Computed values

PdWNbZr (space group #71) by HSE06 (remark: without LO-TO splitting) → maximum zone-center phonon frequency (no LO-TO splitting) 248 cm-1
CrB-type ScSi (space group #63) by HSE06 → softest optical mode frequency at q = 0 (negative if unstable) 192.4 cm-1
Al₂Ga₄As₅Sb (space group #156) by rMGGAC → computed direct gap E_g,dir 0.971 eV
ordered In₀.₈Al₀.₂As₀.₆Sb₀.₄ (space group #160), -0.75% biaxial strain in the (0001) plane by r2SCAN+rVV10+SOC → electronic density of states near the Fermi level (within about 0.2 eV) 0.017 states/eV per atom